First-principles data

Ca11 Mg1 O16 Sr4 (space group I4/mmm), (001)-oriented surface / DFT (r2SCAN) / surface energy γ: 0.64 J/m²
Br1 Se4 Sn4 (space group I4/m), (100)-oriented surface / RPBE / surface energy γ: 0.01 J/m²
Gd1 In1 Pd1 (space group Pnma), (210)-oriented surface / DFT (r2SCAN) / surface energy γ: 0.98 J/m²
orpiment (As2S3), (010)-oriented surface / r²SCAN+D4 / surface energy γ: 0.15 J/m²
LiNbO3-type ZnSnO3 (space group R3c), (01-15)-oriented surface / r²SCAN+rVV10 (remark: may be polar) / surface energy γ: 1.90 J/m²
Ca7 Ni1 Sc16 Se32 (space group C2/m), (001)-oriented surface / DFT (r2SCAN) / surface energy γ: 0.51 J/m²
Ca1 F6 Mn2 (space group P-31m), (10-11)-oriented surface / DFT (r2SCAN) / surface energy γ: 0.51 J/m²
Ba1 O5 Sn2 (space group Pnma), (010)-oriented surface / DFT (r2SCAN) / surface energy γ: 0.86 J/m²
C16 Sr1 Ta8 Ti7 (space group P-1), (132)-oriented surface / DFT (r2SCAN) / surface energy γ: 1.30 J/m²
Cu1 Pd5 Se8 (space group C2/m), (001)-oriented surface / DFT (r2SCAN) / surface energy γ: 0.39 J/m²
P1 Zr3 (space group P42/n), (130)-oriented surface / DFT (r2SCAN) / surface energy γ: 1.94 J/m²
Ca6 O8 Sn1 (space group Fm-3m), (311)-oriented surface / DFT (r2SCAN) / surface energy γ: 1.43 J/m²
Ni1 Sc2 Si3 (space group Fmmm), (111)-oriented surface, spin-paired calculation / DFT (r2SCAN) / surface energy γ: 1.28 J/m²
Ba4In2Te2S5 (space group P4/mbm), (110) surface / DFT (r2SCAN) / surface energy γ: 0.53 J/m²
K1 Na1 Se1 (space group Pnma), (100)-oriented surface / r²SCAN+rVV10 / surface energy γ: 0.40 J/m²
HfZrO (space group P21/c), (30-2) surface / DFT (r2SCAN) / surface energy γ: 2.03 J/m²
ilmenite CdSnO3 (space group R-3), (0001) surface / r²SCAN+rVV10 / surface energy γ: 0.90 J/m²
Bi1 In2 (space group P63/mmc), (11-20)-oriented surface / DFT-PBEsol / surface energy γ: 0.37 J/m²
Hf2 Ni2 Si3 (space group Cmcm), (112)-oriented surface, spin-paired calculation / DFT (r2SCAN) / surface energy γ: 1.62 J/m²
Fe5 Pt4 (space group I4/mmm), (110)-oriented surface / DFT (r2SCAN) / surface energy γ: 1.84 J/m²
La3 Pt1 Sn1 (space group Pnma), (102)-oriented surface / r²SCAN+rVV10 / surface energy γ: 1.05 J/m²
AgAlTeS (space group I212121), (011) surface / DFT (r2SCAN) / surface energy γ: 0.42 J/m²
MgCd2Se2S (space group Cmc21), (310) surface / r²SCAN+rVV10 / surface energy γ: 0.51 J/m²
Mg16Ga7AlP8N32 (space group Cm), (110) surface / DFT (r2SCAN) / surface energy γ: 1.48 J/m²
Ge2 Nb3 (space group P63/mcm), (10-11)-oriented surface / DFT (r2SCAN) / surface energy γ: 2.09 J/m²
Al12 Mg16 Ti1 (space group I-43m), (100)-oriented surface / DFT (r2SCAN) / surface energy γ: 0.76 J/m²
Mg1 Nb2 O6 (space group P42/mnm), (201)-oriented surface / DFT (r2SCAN) / surface energy γ: 1.18 J/m²
Sb1 Sc1 Zr2 (space group I-4), (100)-oriented surface / r²SCAN+rVV10 / surface energy γ: 1.57 J/m²
BaPd3Cu2 (space group P6/mmm), (10-10) surface / DFT-PBEsol / surface energy γ: 1.29 J/m²
WCr2 (space group I4/mmm), (101) surface, no spin / DFT (r2SCAN) / surface energy γ: 3.74 J/m²
La2O2(O2) (space group C2/m), (201) surface / DFT (r2SCAN) / surface energy γ: 0.83 J/m²
Cd2 K2 O3 (space group P21/c), (001)-oriented surface / DFT (r2SCAN) / surface energy γ: 0.50 J/m²